Simulation summary

Within hybrid DFT (HSE06), an O_i-H_i pair in monoclinic HfO2 (space group P2_1/c) (charge 0, spin 1/2, about C1 symmetry) (remark: this charge is never the stable one) is found to have a net spin on all the H atoms of 0.00 electrons, a net spin on all the Hf atoms of -0.02 electrons and a net spin on all the O atoms of 1.02 electrons.

Within DD-PBE0 on HSE06 geometries, a H_i-N_O pair in m-ZrO2 (charge -1, spin 1/2, on the O site with 3 Zr at a mean 2.09 Å, about C1 symmetry) (remark: this charge is never the stable one) is found to have a net spin on all the H atoms of 0.01 electrons, a net spin on all the N atoms of 0.00 electrons, a net spin on all the O atoms of 0.29 electrons and a net spin on all the Zr atoms of 0.69 electrons.

Within PBEsol on HSE06 geometries, a H_i-P_Si pair in beta-Si3N4 (charge -1, spin 1/2, about C1 symmetry) (remark: this charge is never the stable one) is found to have a net spin on all the H atoms of 0.00 electrons, a net spin on all the N atoms of 0.33 electrons, a net spin on all the P atoms of 0.55 electrons and a net spin on all the Si atoms of 0.12 electrons.

Within hybrid DFT (HSE06), N on O's site next to interstitial H in α-quartz SiO2 (space group P3221) (charge +1, spin 1/2, about C1 symmetry) is found to have a net spin on all the H atoms of 0.05 electrons, a net spin on all the N atoms of 0.82 electrons, a net spin on all the O atoms of 0.14 electrons and a net spin on all the Si atoms of -0.01 electrons.

A H_i-N_O pair in anatase TiO2 (charge +1, spin 1/2, about Cs symmetry) was studied in hybrid DFT (HSE06) (remark: this charge is never the stable one), where its net spin on all the H atoms equals 0.05 electrons, its net spin on all the N atoms equals 0.77 electrons, its net spin on all the O atoms equals 0.21 electrons and its net spin on all the Ti atoms equals -0.04 electrons.

Within PBEsol on HSE06 geometries, a vacancy of Mg next to interstitial H in MgO (space group Fm-3m) (charge +1, spin 1, about Cs symmetry) (remark: HSE06, which gave the structure, may spread the hole too far) is found to have a net spin on all the H atoms of 0.00 electrons, a net spin on all the Mg atoms of -0.03 electrons and a net spin on all the O atoms of 2.03 electrons.

Within r2SCAN on HSE06 geometries, Pt on Si's site next to interstitial H in diamond cubic Si (space group Fd-3m) (charge 0, spin 1/2, about Cs symmetry) is found to have a net spin on all the H atoms of 0.01 electrons, a net spin on all the Pt atoms of 0.19 electrons and a net spin on all the Si atoms of 0.80 electrons.